DFT results

[r2SCAN+rVV10] clean (110) InP, reaction H2O(g) → OH* + H* (dissociative adsorption; OH goes to the In atom and H to the P atom) at two top atoms that surface each other across a trough (bare In and bare P), computational cell spanning 1.47 nm^2: ZPE(TS) − ZPE(adsorbed reactants) = -0.17 eV, change in zero-point energy from the separated reactants to the transition state = -0.08 eV, zero-point vibrational energy (ZPVE) correction to the adsorption energy prior to reaction = 0.09 eV, zero-point correction to the reaction energy (from the separated reactants to the product) = -0.02 eV
[PBEsol ΔSCF on r2SCAN+rVV10 geometries] bare RuAl (110) substrate, Br atom (bonded to 2 Ru of the surface) of adsorbed atomic Br, coverage = 1.00/nm2 (remark: not checked against measurements): Br 3d5/2 binding energy plus the adsorbate-free surface's work function minus the 3d5/2 binding energy of Br bonded to H in gaseous HBr = -3.58 eV